DFT results

Within ωB97X-D3(BJ), the saddle point for the gas-phase SiBr4 + CH3CH(CH3)OH → SiBr3OCH(CH3)2 + HBr protonolysis reaction (singlet-state reaction) is found to have a length of the forming H–Br bond of 1.87 angstrom and a Mayer bond order (MBO) of the H–Br bond being formed of 0.37.

Within ωB97X-D3(BJ), the pre-reactive complex for the protonolysis reaction BBr(OH)2 + H2O → B(OH)3 + HBr in the gas phase (singlet state) is found to have a H-Br bond distance (bond that forms during the reaction) of 2.69 angstrom and a Mayer bond order of the H–Br bond formed in the reaction of 0.04.

Within ωB97X-D3(BJ), the saddle point for the gas-phase TiBr4 + CH3CH2OH → Ti(CH3CH2O)Br3 + HBr protonolysis reaction (singlet-state reaction) is found to have a length of the forming H–Br bond of 1.59 angstrom and a Mayer bond order (MBO) of the H–Br bond being formed of 0.64.